Computed values

| formula | case | method | remark | a_iso(⁹¹Zr) [MHz] |
|---|---|---|---|---|
| monoclinic ZrO2 | La–Ta defect pair (La_Zr–Ta_Zr), charge -1, spin 1/2, about C1 symmetry, nucleus: Zr with 7 O at 2.02 to 2.29 Å, 3.96 Å from the atom with the most spin | DD-PBE0 on HSE06 geometries | hardly checked against measurements for such a metal; the isotropic part is numerically unsure by about 3 MHz; the isotropic part lacks core polarization | 5.21 |